DFT results

- triclinic Ga₄In₂N₂Sb₃As (space group P1): vdW-DF3-opt2 DOS near EF (about ±0.4 eV) 0.084 states/eV per atom
- MgCd4S5 (space group I-4m2): LDA ΔEf -0.84 eV atom⁻¹
- tetragonal YLuO₂H₂ (space group P4̄m2): DD-RSH-CAM theoretical E_gap 5.93 eV
- K2Li2SrP2 (space group R-3m): PBEsol ΔEf -0.62 eV atom⁻¹
- orthorhombic RbLiCl₂ (space group Cmcm): LDA ΔEf -2.07 eV atom⁻¹
- TiMoTaSe6 (space group P3m1): vdW-DF3-opt2 mean atomic volume 20.9 Å3/atom
- tetragonal PdAuIn₂ (space group P4/mmm): vdW-DF3-opt2 ΔEf -0.28 eV atom⁻¹
- rhombohedral Cd₂Sc₃InO₈ (space group R3̄m), -1.2% biaxial strain in the (0001) plane: PBEsol static relative permittivity 14.5
- L12 Fe₃Ge: PBEsol net magnetization 1.56 μ_B/atom; vs observed: saturation moment per atom = 1.65 μB (cubic L1_2 (ε1), 0 K)
- orthorhombic Sc₂Ni₈AlIn (space group Immm): optB86b-vdW (remark: doubtful: it includes the strain energy of another functional's geometry) alloy formation enthalpy from the Cmmm parent compounds ScNi₄Al and ScNi₄In 0.565 meV per atom
- tetragonal Cu₃Ag (space group I4/mmm), on the lattice of Pd3Ag: optB86b-vdW theoretical E_gap 0.00 eV
- orthorhombic Co₂Al₂SnSi (space group Imma): PBEsol longitudinal sound speed in the polycrystalline material 6.014 km s⁻¹, transverse acoustic velocity vT in polycrystalline form 3.358 km s⁻¹, Debye characteristic temperature from elastic data 454.1 K